Tl2HgSiTe4 (I-42m, no. 121) by PET-OMat-S (machine-learned potential) → volume 33 Å³ per atom
SiN2 (Pa-3) by HSE06 → calculated widest gap near the Fermi level 6.769 eV, calculated gap between filled and empty levels 6.769 eV